DFT results

Formula & System & Method & Remark & Result \\
\hline
near-interface V_S, amorphous Al₂O₃ on 1L MoS₂ & interface 2, 1.5 Å into the single-layer MoS₂, bonded to 3 Mo & TASK & one site in one model; a nearby site is lower; a lower state of another sort isn't counted; a broken-symmetry spin state; the same calculation in HSE06 missed its lab check & defect level (0/-1) above the valence band edge of monolayer MoS₂ 1.49 eV \\
interstitially incorporated H close to where an amorphous HfO₂ film meets a single layer of MoS₂ & 5.4 Å deep in the amorphous HfO₂ measured from interface #2, number of bonds: 1 to O for charge +1 e, 3 to Hf for charge -1 e & HSE06+D3(BJ) & one site in one model; one charge is only metastable; this method missed its lab check & defect level (+1/-1) above the valence band edge of monolayer MoS₂ 3.07 eV; transition level below conduction band of monolayer MoS2 (+1/-1) -0.95 eV; thermodynamic transition level ε(+1/-1) relative to the valence band maximum of amorphous HfO₂ 3.94 eV; (+1/-1) charge transition level below the CBM of amorphous HfO₂ 1.61 eV \\